At the GAM level, tetragonal intermetallic Ti2Co3Al3 in P4mm, tetragonal shows a calculated band gap of 0.00 eV.
According to evGW0@r²SCAN, scheelite-type barium tungstate has a calculated band gap of 7.49 eV.
At the HSE06 level, monoclinic In6N2P3Sb in Pm, monoclinic (under biaxial strain of +1% in the (010) plane, other dimensions fixed) shows a calculated band gap of 0.00 eV.
According to HSE12s, cubic GeC2N4 in Pn-3m, cubic has a calculated band gap of 5.73 eV.
According to B1WC, cubic Ba3SrPo4 in Pm-3m, cubic has a calculated band gap of 2.23 eV.
According to PBEsol, In4Al3P5As2 in R3m (+2% uniaxial strain along [11-20]) has a calculated band gap of 0.74 eV.
According to BEEF-vdW, cubic indium chromium nickel selenide (InCr4NiSe8) in F-43m, cubic (+1.5% [001] uniaxial strain) (remark: doubtful) has a calculated band gap of 0.00 eV.
At the r²SCANh level, trigonal magnesium orthosilicate (Mg2SiO4) in P-3m1, trigonal (-1.6% biaxial strain parallel to (0001)) shows a calculated band gap of 6.67 eV. When unstrained Mg2SiO4 (forsterite, Pnma) is measured, the band gap is 8.7 eV (300 K, normal-incidence specular reflectance).
At the GLLB-SC level, monoclinic lead thiosilicate (Pb2SiS4) in P2_1/m, monoclinic shows a calculated band gap of 3.34 eV.
According to HSE06, rhombohedral cadmium mercury zinc selenide (CdHgZn3Se5) in R3m, rhombohedral has a calculated band gap of 1.12 eV.
According to HSE06, tetragonal lanthanum arsenate (LaAsO4) in I4_1/amd, tetragonal (under biaxial strain of -3% in the (001) plane, other dimensions fixed) has a calculated band gap of 6.29 eV.
According to PBEsol+D3(BJ), trigonal cadmium tin sulfide (CdSnS) in P3m1, trigonal (under biaxial strain of +2.4% in the (0001) plane, other dimensions fixed) has a calculated band gap of 0.00 eV.
According to TPSS, monoclinic HfTa4C3N in Cm, monoclinic (under uniaxial strain of +1% in the [100] direction, other dimensions fixed) has a calculated band gap of 0.00 eV.
According to PBEsol, hexagonal intermetallic NbTiIr6 in P-6m2, hexagonal has a calculated band gap of 0.00 eV.
At the vdW-DF-C09 level, monoclinic HfPt2Se4Te2 in Cm, monoclinic shows a calculated band gap of 0.00 eV.
According to DD-RSH-CAM, orthorhombic monochlorosilane (SiH3Cl) in Cmc2_1, orthorhombic has a calculated band gap of 9.36 eV.